Simulation summary

Task: estimate the DFT (PBEsol) result for the band of the O-H stretch of hydrogen-bonded OH bonded to Si (one mode per cell) at the reacting site before the step O-HfCl3* + MeOH → O-HfCl2(OMe)* + HCl (earlier: HfCl4 binds at O-H and loses Cl as HCl) on α-cristobalite SiO<sub>2</sub>(101) surface with 4.9 single silanol groups per nm² (simulation cell of 1.6 nm²) (remark: not checked against measurements; rough, from few k-points).
Answer: infrared intensity per cell, sum of the two in-plane polarizations 770 km/mol